SiCl4 in I-43m; GW (G₀W₀@HSE06); theoretical smallest direct gap: 10.22 eV
Sn3SeTe2 in C2/c, no. 15, keeping the Pb3SeTe2 lattice; DFT (r2SCAN); theoretical smallest direct gap: 0.163 eV
HfLu2SrO6 in R-3, no. 148, biaxial ε∥ = +2%, (0001) plane; hybrid DFT (HSE06); theoretical smallest direct gap: 5.303 eV; energy relative to the unstrained cell: 11.26 meV/atom; mean in-plane stress, positive in tension: 5.956 GPa
TlMg2SbN4 in Pmn2_1, no. 31; hybrid DFT (HSE06); theoretical smallest direct gap: 1.763 eV
NbLi7O6 in R3, no. 146, biaxially strained by +2% in the (11-20) plane, cell otherwise fixed; HSE06@PBE; theoretical smallest direct gap: 5.961 eV
PtSnS4 in P-4m2, no. 115, uniaxial strain ε = +3% along [001]; hybrid DFT (HSE06); theoretical smallest direct gap: 2.474 eV; energy relative to the unstrained cell: 4.063 meV/atom; uniaxial stress, positive in tension: 1.884 GPa
ZrSrO3 in Pnma, no. 62, uniaxial strain ε = +1.2% along [100]; SCAN+rVV10; theoretical smallest direct gap: 4.291 eV
CaN6 in Fddd, no. 70; B3PW91; theoretical smallest direct gap: 5.123 eV
SrO2 in Pnma, no. 62; rMS-RPBEl; theoretical smallest direct gap: 3.398 eV
NbRu2Al in Fm-3m; hybrid DFT (HSE06) (remark: doubtful); theoretical smallest direct gap: 0.380 eV
Pb2CaTe3 in Immm, no. 71; hybrid DFT (HSE06); theoretical smallest direct gap: 1.881 eV; hole mass (harmonic mean over directions): 0.178 m_e
LaGe2BiO6 in R-3m, no. 166; DFT-PBEsol; theoretical smallest direct gap: 0.804 eV